LaGaBi2 (P6/mmm), r2SCAN structure by PBEsol + Boltzmann transport with a constant mean free path (remark: not checked against measurements; without dispersion, so weakly bound layers or chains may lie too far apart) -> Δρ⊥/ρ0 (orbital, averaged over three axes, Bλ = 100 T·nm) 13 %, Δρ⊥/ρ0 (orbital, averaged over three axes, Bλ = 1000 T·nm) 220 %, ordinary (orbital) longitudinal magnetoresistance averaged over three axes at a field–mean-free-path product of 100 T nm 7.4 %, ordinary (orbital) longitudinal magnetoresistance averaged over three axes at a field–mean-free-path product of 1000 T nm 73 %
AgLi (I41/amd, #141), r2SCAN structure by r2SCAN with spin–orbit coupling + Boltzmann transport with a constant mean free path (remark: not checked against measurements; the lattice has imaginary phonons at 295 K in one or more functionals) -> Δρ⊥/ρ0 (orbital, averaged over three axes, Bλ = 100 T·nm) 0.85 %, Δρ⊥/ρ0 (orbital, averaged over three axes, Bλ = 1000 T·nm) 25 %, ordinary (orbital) longitudinal magnetoresistance averaged over three axes at a field–mean-free-path product of 100 T nm 0.46 %, ordinary (orbital) longitudinal magnetoresistance averaged over three axes at a field–mean-free-path product of 1000 T nm 16 %